Simulation summary

r²SCAN run on monoclinic ordered CrW0.5Mo0.5O4 [P2] (remark: the magnetic order is undecided) finished: magnetization M = 0.00 μB/atom
r²SCAN run on monoclinic Ca3Sb2Se6Th3 [C2] finished: magnetization M = 0.00 μB/atom